Formula & Symmetry & System & Method & Result \\
\hline
PbYBi$_3$Si$_3$O$_{13}$ & P6$_3$, hexagonal & temperature: 300 & r²SCAN & κ$_L$,c(300 K) from DFT (r2SCAN) + phonon BTE 1.05 W/(m·K) \\
RuRh$_3$ & R-3m, rhombohedral & - & PBEsol & E$_{form}$ 0.0 eV per atom \\
ScAl7N8 & Pm & - & r2SCAN, of the electrons alone, at long wavelengths & optical birefringence 0.011; refractive index 2.140 \\
Cs$_2$HfO$_3$ & Cmcm, orthorhombic & temperature: 300 & HSE06 & largest principal value of the lattice thermal conductivity tensor at 300 K (HSE06, phonon BTE) 2.18 W/(m·K); average lattice thermal conductivity without isotope scattering at 300 K from the Boltzmann transport equation using HSE06 1.16 W/(m·K); 4ph share of the total scattering rate of heat-carrying phonons at 300 K (HSE06 phonon BTE) 32.0 %; HSE06 BTE mean free path Λ$_{50}$ at 50% thermal conductivity accumulation at 300 K 2.5 nm; a-axis lattice thermal conductivity at 300 K (BTE, HSE06) 0.54 W/(m·K); lattice thermal conductivity κ$_b$ at 300 K from HSE06 BTE calculations 0.74 W/(m·K) \\
BiGaO$_3$ & Pc, monoclinic & - & r²SCAN & rigidity modulus 51 GPa; elastic modulus 128 GPa \\
Sc2B2C & R-3m & (01-15) surface & r²SCAN & E$_{vac}$ − E$_F$ 3.6 eV \\
CaMgTe2 & R-3m & bands: hse06, direction: fastest, kelvin: 300, field: 100, length: 50 & ensemble Monte Carlo (on r2SCAN's valleys corrected by HSE06) & average electron velocity over the first 50 nm at 100 kV/cm 1.32 10⁷ cm/s; MC-simulated electron mobility μ$_n$ along the applied field 250 cm²/(V s) \\
Ta$_3$H$_2$ & Cccm, orthorhombic & - & r2SCAN+rVV10 & rigidity modulus 68 GPa; elastic modulus 186 GPa \\
G-type La$_2$Si$_2$O$_7$ & - & (10-1) face & r²SCAN & surface energy σ 0.8 J/m^2 \\
Mg$_5$ZnSn$_6$Sb$_{12}$ & P1, triclinic & - & r²SCAN & net magnetization 0.0 μB/atom \\
cubic Laves phase YCo2 & Fd-3m & (331) surface & r²SCAN & surface energy σ 1.5 J/m^2 \\
Nb3W & Pmma & - & r²SCAN & volume 17 Å3/atom \\